Calculated properties

Task: estimate the r²SCAN molecular dynamics result for the recoil ejection of OH from the surface of hydroxylated monoclinic ZrO2(001), with 7.5 bridging OH per nm² (kick along the outward normal to the group OH as a whole, which has 2 O-Zr bonds to the surface and whose O lies 0.48 Å below the highest atom, 1.07 nm² cell at 0 K, one trajectory after a recoil of 7.275 eV).
Answer: normal kinetic energy of OH at 6.06 fs 6.31 eV, normal kinetic energy of OH at 12.74 fs 4.73 eV, normal kinetic energy of OH at 20.37 fs 3.45 eV, normal kinetic energy of OH at 27.59 fs 2.66 eV, normal kinetic energy of OH at 38.09 fs 1.93 eV and normal kinetic energy of OH at 49.99 fs 1.46 eV

Q: What does r²SCAN molecular dynamics give for the recoil ejection of OH from the surface of hydroxylated MgO(111), with 13.1 bridging OH per nm² (kick along the outward normal to the group OH as a whole, which has 3 O-Mg bonds to the surface and whose O lies 0.96 Å below the highest atom, 0.91 nm² cell at 0 K, one trajectory after a recoil of 6.9 eV) (remark: the fragment may still share charge with the slab where its flight was stopped)?
A: The normal kinetic energy of OH at 54.31 fs is 2.20 eV.